Computed values

We ran r2SCAN on Ba2PtAs2 (C2/m, #12) and found that its formation energy per atom is -1.18 eV atom⁻¹. When Pd2P (Fm-3m, #225) is calculated with PBEsol, the formation energy per atom is -0.47 eV atom⁻¹. We ran PET-MAD-S 1.6 (machine-learned potential) on SnGeS3 (P21/c, #14) (remark: doubtful: it includes the strain energy of another functional's geometry) and found that its formation energy per atom is -0.47 eV atom⁻¹. We ran HSE06 on ordered Hf1.5Zr0.5Ni3 (Cm, #8) and found that its formation energy per atom is -0.33 eV atom⁻¹. We ran PET-OMat-S (machine-learned potential) on Rh2Pt4In3Sn5 (Pm, #6) and found that its formation energy per atom is -0.45 eV atom⁻¹. When BaRu2O6 (P-31m, #162) is calculated with r2SCAN, the formation energy per atom is -1.59 eV atom⁻¹. We ran r2SCAN+SOC on Hf4Ti2Al3C3 (C2/c) (remark: doubtful: it includes the strain energy of another functional's geometry) and found that its formation energy per atom is -0.80 eV atom⁻¹. We ran PBEsol on Cr3Ni3C2N2 (Cm, #8) and found that its formation energy per atom is -0.07 eV atom⁻¹. We ran rev-vdW-DF2 on VWIrRh5 (Amm2, #38) (remark: doubtful: it includes the strain energy of another functional's geometry) and found that its formation energy per atom is -0.37 eV atom⁻¹. When ordered SrIn1.5Ga0.5O4 (R-3m, #166) is calculated with MACE-MPA-0 (machine-learned potential), the formation energy per atom is -2.12 eV atom⁻¹. When a sheet of Bi4Sb2SeTe8 (Cm, #8) (1 monolayer) is calculated with rev-vdW-DF2, the formation energy per atom is -0.14 eV atom⁻¹. When Au3Ag7 (C2/m) is calculated with r2SCAN+SOC (remark: doubtful: it includes the strain energy of another functional's geometry), the formation energy per atom is -0.06 eV atom⁻¹.